Relaxed structures from a DFT study of Na on Zn's site at the Se core of the 30° Shockley partial in ZnSe (F-43m)

They can include metastable forms and reference structures, such as a clean host or a free molecule. Learned potentials proposed many of the starting structures, and made any amorphous part.

The defect in the dipole's cell (NaSe288Zn287, charge -1), relaxed in r2SCAN:
576
Lattice="21.4935 -19.6491 0.9503 20.2659 19.6491 -1.1305 0 0 16.0278" pbc="T T T"
Se 11.013 9.394 -0.547
Zn 27.252 10.278 -0.514
Se 27.255 12.7 -0.473
Se 15.705 6.124 -0.387
Zn 18.01 6.932 -0.35
Zn 24.962 6.987 -0.409
Se 17.998 9.393 -0.379
Se 24.949 9.422 -0.424
Zn 13.336 10.185 -0.444
Zn 20.31 10.218 -0.374
Se 13.361 12.665 -0.438
Zn 15.693 13.462 -0.363
Zn 22.642 13.512 -0.378
Zn 22.727 3.695 -0.269
Se 22.673 6.14 -0.349
Se 20.323 12.67 -0.349
Se 22.676 15.958 -0.304
Zn 18.082 16.759 -0.265
Se 25.255 -0.418 -0.07
Zn 20.618 0.413 -0.086
Zn 27.495 0.471 -0.091
Se 16.172 -3.687 0.14
Zn 18.452 -2.858 0.077
Zn 25.431 -2.877 0.119
Se 30.207 -3.622 0.229
Se 13.931 -6.974 0.329
Zn 30.191 -6.129 0.32
Zn 11.582 -2.838 0.266
Zn 9.308 -6.095 0.563
Se 9.282 -3.687 0.644
Zn 32.559 -2.916 0.573
Se 37.235 -3.72 0.662
Zn 4.745 -2.831 0.765
Se 39.684 -0.428 0.809
Se 4.829 -0.383 0.878
Se 32.768 -0.418 0.856
Zn 37.412 0.413 0.858
Zn 2.561 0.426 0.964
Se 37.582 2.86 1.061
Zn 5.128 3.679 1.177
Zn 33.086 3.797 1.204
Se 33.073 6.208 1.273
Na 9.696 0.202 1.378
Zn 30.745 0.674 1.406
Se 9.857 2.955 1.39
Zn 7.517 6.931 1.363
Se 30.757 3.037 1.454
Se 12.2 6.115 1.524
Zn 28.417 7.04 1.463
Se 28.416 9.458 1.476
Zn 26.089 13.511 1.541
Zn 12.18 3.609 1.565
Se 26.138 6.165 1.591
Zn 14.506 6.915 1.604
Se 14.51 9.39 1.569
Se 21.471 9.398 1.629
Zn 16.828 10.195 1.622
Zn 23.777 10.234 1.586
Se 16.848 12.659 1.641
Se 23.775 12.671 1.618
Se 16.959 2.853 1.718
Se 23.905 2.863 1.744
Zn 19.248 3.67 1.742
Zn 26.163 3.733 1.663
Se 19.191 6.126 1.663
Zn 21.49 6.95 1.653
Zn 19.172 13.483 1.659
Se 19.214 15.938 1.732
Zn 21.546 16.785 1.712
Se 21.798 -0.416 1.932
Se 28.712 -0.405 1.937
Zn 17.145 0.399 1.912
Zn 24.07 0.42 1.916
Se 14.885 -0.419 1.967
Se 24.25 -16.762 2.107
Zn 19.644 -15.945 2.134
Se 19.639 -3.681 2.09
Se 26.645 -3.669 2.143
Zn 14.974 -2.858 2.132
Zn 21.932 -2.868 2.08
Se 19.708 -13.494 2.208
Se 26.662 -13.492 2.215
Zn 22.035 -12.671 2.187
Se 22.049 -10.213 2.207
Zn 17.423 -9.386 2.247
Zn 24.372 -9.407 2.223
Se 17.394 -6.948 2.224
Se 24.362 -6.941 2.187
Zn 19.695 -6.128 2.175
Zn 26.679 -6.146 2.232
Zn 28.966 -2.893 2.19
Zn 15.131 -12.644 2.294
Se 15.115 -10.217 2.328
Se 29.018 -10.227 2.302
Se 31.358 -6.943 2.344
Zn 12.764 -6.125 2.333
Se 12.713 -3.716 2.285
Zn 31.345 -9.439 2.394
Zn 10.469 -9.379 2.484
Se 10.46 -6.965 2.536
Zn 33.695 -6.181 2.511
Se 33.737 -3.697 2.579
Zn 8.138 -2.853 2.714
Zn 36.092 -2.906 2.669
Se 5.818 -3.717 2.755
Se 36.232 -0.437 2.848
Zn 40.853 0.419 2.821
Zn 33.992 0.462 2.881
Se 1.368 -0.406 2.956
Zn 5.88 0.428 2.966
Zn 36.48 3.715 3.076
Se 6.25 2.885 3.197
Se 34.152 2.887 3.186
Se 7.988 -0.537 3.26
Zn 8.654 3.651 3.34
Zn 31.918 7.028 3.294
Se 8.65 6.146 3.4
Zn 29.557 3.833 3.473
Se 29.596 6.237 3.452
Zn 10.996 6.888 3.507
Se 11.01 9.388 3.464
Zn 27.245 10.266 3.493
Se 27.243 12.687 3.532
Se 13.426 2.812 3.613
Se 15.69 6.106 3.621
Zn 24.958 6.982 3.599
Se 17.991 9.383 3.629
Se 24.943 9.416 3.583
Zn 13.333 10.181 3.565
Zn 20.303 10.21 3.635
Se 13.359 12.661 3.571
Zn 15.69 13.46 3.645
Zn 22.635 13.505 3.631
Se 27.339 2.893 3.672
Zn 15.719 3.633 3.696
Zn 22.723 3.691 3.739
Se 22.669 6.136 3.659
Zn 17.996 6.921 3.659
Se 20.316 12.663 3.659
Se 22.663 15.949 3.706
Zn 18.077 16.759 3.743
Se 11.419 -0.539 3.821
Se 20.443 2.856 3.759
Se 18.336 -0.418 3.929
Se 25.255 -0.42 3.936
Zn 20.609 0.409 3.918
Zn 27.496 0.47 3.915
Zn 13.61 0.347 3.962
Se 20.765 -16.776 4.13
Zn 23.107 -15.945 4.111
Se 16.165 -3.688 4.142
Se 23.128 -3.681 4.096
Zn 18.447 -2.864 4.083
Zn 25.432 -2.879 4.126
Se 23.176 -13.484 4.187
Zn 18.574 -12.664 4.219
Zn 25.516 -12.685 4.217
Se 18.576 -10.218 4.244
Se 25.534 -10.211 4.232
Zn 20.891 -9.399 4.212
Se 20.871 -6.946 4.18
Zn 16.219 -6.122 4.228
Zn 23.18 -6.14 4.183
Se 30.208 -3.621 4.238
Se 16.254 -13.496 4.284
Zn 13.952 -9.392 4.339
Zn 27.862 -9.416 4.297
Se 13.928 -6.97 4.327
Se 27.867 -6.931 4.251
Zn 30.191 -6.128 4.329
Zn 11.568 -2.853 4.347
Se 11.636 -10.204 4.47
Zn 9.305 -6.156 4.57
Zn 32.559 -2.915 4.581
Se 9.293 -3.756 4.662
Se 37.231 -3.721 4.67
Zn 4.728 -2.837 4.775
Se 39.682 -0.427 4.817
Se 32.77 -0.418 4.862
Zn 37.409 0.413 4.866
Se 4.701 -0.394 4.961
Zn 2.463 0.441 5.012
Zn 9.523 0.282 5.074
Se 37.58 2.86 5.068
Zn 5.103 3.684 5.194
Zn 33.086 3.795 5.211
Se 33.073 6.207 5.279
Zn 30.746 0.672 5.412
Se 9.805 2.785 5.358
Zn 7.502 6.938 5.393
Se 30.757 3.036 5.46
Se 12.163 6.049 5.53
Zn 28.416 7.034 5.47
Se 28.414 9.451 5.483
Zn 26.102 13.53 5.549
Zn 12.159 3.532 5.571
Se 26.136 6.161 5.598
Zn 14.475 6.875 5.609
Se 14.494 9.359 5.575
Se 21.471 9.398 5.636
Zn 16.812 10.177 5.628
Zn 23.779 10.24 5.593
Se 16.839 12.644 5.648
Se 23.785 12.68 5.623
Se 16.948 2.846 5.72
Zn 19.239 3.665 5.747
Zn 26.162 3.73 5.67
Se 19.186 6.121 5.669
Zn 21.486 6.949 5.66
Zn 19.162 13.472 5.667
Se 19.203 15.929 5.74
Zn 21.533 16.774 5.72
Se 23.903 2.86 5.75
Se 21.796 -0.419 5.933
Se 28.714 -0.406 5.943
Zn 17.125 0.391 5.909
Zn 24.068 0.418 5.92
Se 14.864 -0.429 5.965
Se 24.223 -16.755 6.122
Zn 19.642 -15.945 6.143
Se 19.638 -3.684 6.093
Zn 14.976 -2.865 6.142
Zn 21.931 -2.87 6.084
Se 19.707 -13.494 6.215
Se 26.651 -13.49 6.232
Zn 22.035 -12.673 6.196
Se 22.049 -10.214 6.215
Zn 24.372 -9.41 6.233
Se 17.394 -6.951 6.227
Se 24.362 -6.943 6.195
Zn 19.694 -6.131 6.18
Zn 26.679 -6.148 6.243
Se 26.645 -3.671 6.151
Zn 28.965 -2.894 6.198
Zn 15.131 -12.643 6.298
Se 15.113 -10.217 6.331
Se 29.013 -10.226 6.32
Zn 17.422 -9.389 6.251
Zn 12.768 -6.152 6.344
Se 12.727 -3.747 6.317
Zn 31.343 -9.445 6.405
Se 31.356 -6.948 6.353
Zn 10.47 -9.398 6.495
Se 10.463 -6.987 6.549
Zn 33.692 -6.184 6.52
Se 33.735 -3.7 6.587
Zn 36.09 -2.907 6.678
Zn 8.183 -2.836 6.678
Se 5.852 -3.69 6.755
Zn 40.82 0.422 6.847
Se 36.231 -0.438 6.857
Zn 5.971 0.4 6.922
Zn 33.992 0.461 6.889
Se 1.323 -0.417 6.998
Se 8.211 -0.426 6.999
Zn 36.479 3.713 7.083
Se 6.247 2.866 7.2
Se 34.151 2.886 7.194
Zn 31.919 7.022 7.303
Zn 8.645 3.581 7.352
Se 8.658 6.086 7.393
Zn 29.558 3.83 7.48
Se 29.596 6.234 7.459
Zn 10.994 6.865 7.518
Se 11.005 9.366 7.47
Zn 27.245 10.266 7.498
Se 27.242 12.688 7.539
Se 13.423 2.794 7.621
Se 15.682 6.099 7.626
Zn 24.957 6.981 7.605
Se 17.987 9.378 7.635
Se 24.942 9.416 7.589
Zn 13.327 10.167 7.571
Zn 20.3 10.207 7.64
Se 13.355 12.65 7.577
Zn 22.636 13.5 7.636
Se 27.339 2.892 7.678
Zn 15.716 3.627 7.7
Zn 22.722 3.69 7.744
Se 22.668 6.135 7.665
Zn 17.99 6.916 7.664
Se 20.316 12.66 7.664
Zn 15.686 13.453 7.652
Se 22.666 15.945 7.708
Se 11.458 -0.551 7.848
Se 20.441 2.855 7.762
Zn 18.073 16.754 7.753
Se 18.335 -0.42 7.923
Se 25.257 -0.42 7.939
Zn 20.607 0.407 7.918
Zn 27.497 0.469 7.92
Zn 13.64 0.33 7.988
Se 20.757 -16.774 8.143
Zn 23.1 -15.943 8.134
Se 16.172 -3.695 8.147
Se 23.128 -3.682 8.101
Zn 18.451 -2.866 8.088
Zn 25.431 -2.879 8.132
Se 23.171 -13.483 8.202
Zn 18.572 -12.666 8.226
Zn 25.511 -12.687 8.237
Se 18.574 -10.22 8.25
Se 25.531 -10.214 8.245
Zn 20.889 -9.4 8.218
Se 20.87 -6.948 8.186
Zn 16.222 -6.128 8.234
Zn 23.179 -6.14 8.189
Se 30.206 -3.624 8.246
Se 16.252 -13.497 8.289
Zn 13.954 -9.401 8.348
Zn 27.861 -9.423 8.318
Se 13.933 -6.981 8.34
Se 27.866 -6.937 8.263
Zn 30.189 -6.132 8.338
Zn 11.579 -2.86 8.364
Se 11.638 -10.211 8.482
Zn 9.3 -6.147 8.566
Se 9.29 -3.745 8.646
Zn 32.557 -2.917 8.589
Se 37.228 -3.728 8.678
Zn 4.733 -2.854 8.78
Se 39.669 -0.433 8.84
Se 4.778 -0.41 8.914
Se 32.769 -0.42 8.871
Zn 37.4 0.413 8.881
Zn 2.525 0.429 8.991
Zn 9.566 0.254 9.101
Se 37.577 2.86 9.077
Zn 5.125 3.667 9.218
Zn 33.085 3.794 9.22
Se 33.072 6.205 9.29
Zn 30.745 0.671 9.42
Se 9.83 2.765 9.364
Zn 7.524 6.884 9.406
Se 30.756 3.035 9.468
Se 12.168 6.044 9.54
Zn 28.416 7.037 9.476
Se 28.414 9.454 9.488
Zn 12.178 3.527 9.59
Se 26.137 6.163 9.604
Zn 14.478 6.874 9.619
Se 14.495 9.358 9.582
Se 21.469 9.397 9.641
Zn 16.813 10.177 9.635
Zn 23.777 10.235 9.6
Se 23.781 12.673 9.63
Zn 26.098 13.518 9.559
Se 16.953 2.847 9.723
Zn 26.163 3.732 9.676
Se 19.186 6.122 9.674
Zn 21.486 6.949 9.666
Se 16.841 12.645 9.655
Zn 19.165 13.473 9.673
Se 19.211 15.93 9.745
Zn 21.544 16.776 9.726
Se 23.905 2.862 9.755
Zn 19.243 3.666 9.752
Se 21.804 -0.418 9.931
Zn 17.153 0.395 9.914
Zn 24.074 0.42 9.923
Se 14.9 -0.439 9.972
Se 28.712 -0.405 9.951
Se 24.243 -16.765 10.128
Se 19.643 -3.685 10.098
Zn 14.987 -2.874 10.148
Zn 21.934 -2.869 10.09
Zn 19.639 -15.944 10.155
Se 19.702 -13.493 10.225
Se 26.659 -13.506 10.239
Zn 22.028 -12.67 10.208
Se 22.044 -10.212 10.224
Zn 24.366 -9.407 10.241
Se 17.397 -6.954 10.234
Se 24.358 -6.94 10.202
Zn 19.696 -6.132 10.186
Zn 26.675 -6.144 10.249
Se 26.642 -3.668 10.158
Zn 28.963 -2.894 10.205
Zn 15.131 -12.65 10.306
Se 29.019 -10.265 10.325
Se 15.116 -10.225 10.339
Zn 17.423 -9.392 10.259
Se 12.737 -3.752 10.327
Zn 31.34 -9.457 10.41
Se 31.354 -6.958 10.359
Zn 12.768 -6.158 10.354
Zn 10.47 -9.392 10.5
Se 10.46 -6.979 10.549
Zn 33.69 -6.19 10.525
Se 33.734 -3.704 10.594
Zn 36.088 -2.91 10.685
Zn 8.158 -2.824 10.652
Se 5.84 -3.708 10.764
Zn 40.852 0.417 10.846
Se 36.226 -0.442 10.869
Zn 6.037 0.36 10.898
Zn 33.988 0.461 10.899
Se 8.246 -0.464 10.964
Se 1.365 -0.415 10.985
Zn 36.478 3.714 11.093
Se 6.274 2.84 11.213
Se 34.15 2.885 11.202
Zn 31.916 7.028 11.311
Zn 8.69 3.484 11.399
Se 8.675 6.031 11.411
Zn 29.557 3.832 11.488
Se 29.595 6.236 11.466
Zn 10.991 6.862 11.526
Se 11.006 9.364 11.476
Zn 27.247 10.269 11.505
Se 27.248 12.689 11.547
Se 13.439 2.792 11.636
Se 15.69 6.102 11.633
Zn 24.961 6.984 11.611
Se 17.991 9.383 11.641
Se 24.945 9.418 11.596
Zn 13.328 10.169 11.576
Zn 20.304 10.21 11.647
Se 13.357 12.651 11.583
Zn 22.64 13.504 11.643
Se 27.338 2.894 11.685
Zn 15.726 3.628 11.707
Zn 22.728 3.694 11.75
Se 22.671 6.139 11.67
Zn 17.996 6.92 11.67
Se 20.319 12.663 11.671
Zn 15.688 13.455 11.658
Se 22.673 15.949 11.716
Se 11.442 -0.512 11.83
Se 20.449 2.859 11.767
Zn 18.08 16.756 11.757
Se 18.371 -0.421 11.917
Se 25.254 -0.418 11.949
Zn 20.636 0.413 11.921
Zn 27.494 0.471 11.928
Zn 13.652 0.305 11.972
Se 20.767 -16.777 12.147
Zn 23.111 -15.95 12.136
Se 23.126 -3.678 12.11
Zn 18.458 -2.867 12.094
Zn 25.43 -2.876 12.14
Se 23.173 -13.488 12.205
Zn 18.57 -12.664 12.237
Zn 25.512 -12.688 12.236
Se 25.53 -10.214 12.246
Zn 20.887 -9.397 12.228
Se 20.868 -6.945 12.196
Zn 16.226 -6.132 12.24
Zn 23.177 -6.137 12.197
Se 16.181 -3.699 12.154
Se 16.251 -13.497 12.301
Se 18.573 -10.218 12.26
Zn 27.861 -9.421 12.306
Se 13.939 -6.992 12.342
Se 27.865 -6.936 12.262
Zn 30.189 -6.132 12.341
Se 30.205 -3.624 12.251
Zn 11.58 -2.835 12.346
Zn 13.956 -9.41 12.353
Se 11.634 -10.204 12.491
Zn 9.307 -6.135 12.572
Se 9.291 -3.738 12.63
Zn 32.557 -2.918 12.595
Se 37.232 -3.726 12.684
Zn 4.741 -2.845 12.788
Se 39.684 -0.431 12.838
Se 4.812 -0.401 12.91
Se 32.765 -0.42 12.879
Zn 37.412 0.412 12.883
Zn 2.555 0.426 12.99
Se 37.582 2.859 13.083
Zn 5.137 3.671 13.212
Zn 33.084 3.796 13.227
Se 33.071 6.208 13.296
Zn 30.743 0.673 13.428
Se 9.904 2.752 13.449
Zn 7.519 6.92 13.373
Se 30.755 3.037 13.476
Se 12.187 6.081 13.549
Zn 28.417 7.039 13.484
Se 28.415 9.457 13.497
Zn 12.211 3.58 13.604
Se 26.138 6.165 13.611
Zn 14.498 6.895 13.625
Se 14.504 9.375 13.589
Se 21.475 9.402 13.648
Zn 16.821 10.187 13.642
Zn 23.781 10.239 13.607
Se 23.783 12.677 13.638
Zn 26.1 13.52 13.565
Se 16.969 2.858 13.731
Zn 26.164 3.733 13.684
Se 19.196 6.131 13.68
Zn 21.494 6.955 13.672
Se 16.846 12.653 13.661
Zn 19.17 13.479 13.679
Zn 21.548 16.781 13.731
Zn 10.261 0.225 13.783
Se 23.905 2.864 13.764
Zn 19.256 3.676 13.758
Se 19.215 15.935 13.752
Se 14.973 -0.437 13.93
Zn 17.21 0.408 13.903
Zn 24.071 0.421 13.936
Se 21.8 -0.414 13.951
Se 28.71 -0.405 13.958
Se 24.255 -16.764 14.132
Se 19.641 -3.68 14.111
Zn 21.934 -2.865 14.1
Zn 19.644 -15.946 14.158
Se 19.706 -13.494 14.231
Se 26.662 -13.499 14.236
Zn 22.033 -12.672 14.212
Se 22.047 -10.213 14.23
Zn 24.369 -9.407 14.244
Se 17.395 -6.949 14.246
Se 24.36 -6.94 14.208
Zn 19.695 -6.127 14.197
Se 26.643 -3.669 14.164
Zn 14.99 -2.87 14.153
Zn 28.964 -2.894 14.211
Zn 15.13 -12.645 14.317
Se 29.018 -10.239 14.316
Zn 17.422 -9.387 14.269
Zn 12.771 -6.169 14.348
Zn 26.677 -6.146 14.253
Se 12.744 -3.768 14.298
Se 15.114 -10.219 14.352
Zn 31.343 -9.445 14.411
Se 31.357 -6.949 14.363
Zn 10.466 -9.378 14.511
Zn 33.693 -6.184 14.531
Se 10.455 -6.964 14.564
Se 33.736 -3.699 14.599
Zn 8.165 -2.849 14.645
Zn 36.092 -2.907 14.69
Se 5.842 -3.706 14.773
Zn 40.862 0.418 14.848
Se 8.239 -0.492 14.937
Se 36.231 -0.439 14.871
Zn 6.063 0.424 14.887
Zn 33.991 0.462 14.902
Se 1.376 -0.411 14.982
Zn 36.48 3.714 15.098
Se 6.301 2.884 15.212
Se 34.152 2.886 15.207
Zn 31.917 7.03 15.317
Zn 8.711 3.633 15.39
Se 8.668 6.136 15.391
Zn 29.557 3.834 15.495
Se 29.596 6.238 15.474
Zn 11.004 6.897 15.533
Se 13.466 2.833 15.648
Se 27.339 2.894 15.693
Zn 15.75 3.655 15.716
Se 11.634 -0.514 15.753
Se 20.447 2.861 15.779
Zn 13.791 0.368 15.915
Se 18.346 -0.412 15.952
Zn 23.114 -15.949 16.136
Se 23.127 -3.679 16.118
Se 20.77 -16.776 16.152
Se 23.178 -13.487 16.209
Zn 18.572 -12.664 16.241
Zn 25.518 -12.685 16.237
Zn 20.889 -9.397 16.233
Se 20.87 -6.945 16.203
Zn 23.179 -6.138 16.204
Se 16.253 -13.496 16.307
Se 18.575 -10.218 16.267
Se 25.534 -10.212 16.251
Zn 27.864 -9.42 16.312
Se 27.867 -6.933 16.269
Zn 16.22 -6.122 16.25
Zn 13.954 -9.394 16.365
Se 11.636 -10.202 16.494
